Simulation summary

2H-AlN, germanium atom occupying an aluminum lattice site adjacent to a missing nitrogen atom, charge +1, spin 1/2, about Cs symmetry, nucleus: N with 4 Al at 1.86 to 1.92 Å, 4.36 Å from the atom with the most spin, mean of 2 alike / r2SCAN on HSE06 geometries (remark: in a test radical the isotropic part was over 25% off the all-electron value) / ¹⁴N Fermi contact hyperfine constant 9.82 MHz / dipolar hyperfine coupling T of ¹⁴N (A∥ = A$_{iso}$ + 2T) 1.30 MHz